With DFT (LDA), we obtain for a sulfur dopant on a tellurium site (STe) (site 2 of 3) in arsenic telluride [No. 12] (site fraction 1/18) (remark: doubtful: the k-points may have missed a band edge, or a crossing of bands) a computed widest gap in the density of states around E$_{F}$ of 0.411 eV and a computed energy of the lowest unoccupied state relative to the highest occupied state of 0.411 eV. In the lab, undoped As2Te3 (C2/m) shows a band gap of 1.0 eV (298 K).